DFT results

the Rh3Ga (111) surface [#221] (13.1 Å film) was studied in AM05, where its work function equals 4.81 eV.

Within r2SCAN, Mg2SbAs3 [#36] is found to have a cell volume per atom of 27.6 A^3/atom.

Within PBEsol, the Ti2NbGe6 (001) surface [#21] (6.7 Å film) is found to have a specific surface energy of 1.79 J/m2.

A neutral native Ca interstitial in SrCa3Au4 [#123] (32-atom cell) was studied in r2SCAN, where its density of electronic states g(E) within roughly 0.4 eV on either side of the Fermi level equals 0.600 states/eV per atom.

Substitutional Zn on the In site in Ni3Sn-type Ti3In (1 in 6) was studied in PBEsol, where its density of electronic states g(E) within roughly 0.4 eV on either side of the Fermi level equals 1.268 states/eV per atom.

Within r2SCAN+rVV10, Cl substituting for O (site 1 of 4) in LaCrO4 [P21/c] (1 in 16) (remark: doubtful: it includes the strain energy of another functional's geometry) is found to have a substitutional energy of 1.54 eV.

Mg4CdBeS3Te3 [#8] was studied in HSE06, where its median optical excitation energy equals 6.473 eV.

SnCd2HgSe4 [#82] was studied in WC (remark: doubtful: it includes the strain energy of another functional's geometry), where its formation energy from the elements equals -0.36 eV per atom.

Substitutional Se on the Sn site in Sn6SiO8 [#119] (1 in 12) was studied in r2SCAN, where its calculated widest gap in the density of states around EF equals 1.355 eV and its calculated gap between the highest occupied and lowest unoccupied levels equals 1.355 eV.

Ba2Sr3Au2O8 [#42] was studied in PBEsol+D3(BJ), where its electron effective mass m* equals 0.55 m_e.

the AuCu3-type Pu3Ga (111) surface (10.3 Å film) was studied in PET-OMat-S (machine-learned potential) (remark: not the ground state), where its specific surface energy equals 0.92 J/m2.

Substitutional Ga on the Hg site (site 1 of 3) in CdHg6SeTe6 [#44] (1 in 12) was studied in r2SCAN, where its calculated gap between the highest occupied and lowest unoccupied levels equals 0.000 eV.

Within r2SCAN, RuNi2Pt3 [#38] is found to have a density of electronic states g(E) within roughly 0.4 eV on either side of the Fermi level of 1.009 states/eV per atom, a degree of spin polarisation around EF of -22.89 % and a maximum site-projected spin moment of 1.462 μB.

Ti2ZrMoSeS7 [Cm] was studied in rVV10, where its formation energy from the elements equals -1.24 eV per atom.

Within N12, a neutral vacancy on the Ni sublattice (site 1 of 2) in Ni6CuGe [#187] (24-atom cell) is found to have a density of electronic states g(E) within roughly 0.4 eV on either side of the Fermi level of 1.302 states/eV per atom, a degree of spin polarisation around EF of -16.81 %, a total magnetic moment per cell of 2.872 μB and a maximum site-projected spin moment of 0.216 μB.

Within MGGAC, the HfRhAs (001) surface [#62] (11.3 Å film) is found to have a work function of 4.07 eV.